Simulation summary

crystal, symmetry, system, functional, theoretical width of the largest electronic gap close to E_F [eV], theoretical highest occupied to lowest unoccupied eigenvalue gap [eV]
Na₂PtTe₂, Cmc2₁, "neutral point defect V_{Te} (7-fold site), 30-atom cell", OFR2, 0.483, 0.483